DFT results

When C2Mo3V (space group Pc) is calculated with PET-OMAD-S (machine-learned potential), the G_Hill is 135.9 GPa, the VRH-averaged elastic modulus E is 349.2 GPa, the Poisson's ratio (Voigt–Reuss–Hill average) is 0.285, the polycrystalline longitudinal elastic wave velocity v_l is 7.286 km s⁻¹, the aggregate shear-wave velocity V_S is 3.998 km s⁻¹ and the Debye temperature derived from elastic moduli is 582.7 K.